Computed values

HSE06 predicts that the point defect Re_Si in 4H-silicon carbide [#186] (4H polytype, charge +2, spin 1/2, on the quasi-cubic site of Si, about C1 symmetry, nucleus: C with 3 Si at 1.92 to 1.94 Å and 1 Re at 1.94 Å, 1.94 Å from the atom with the most spin) has a principal ¹³C hyperfine value (smallest in size) of -6.57 MHz, a principal ¹³C hyperfine value (middle in size) of -16.2 MHz, a principal ¹³C hyperfine value (largest in size) of -19.2 MHz and a core-polarization part of the isotropic ¹³C hyperfine coupling of -0.29 MHz.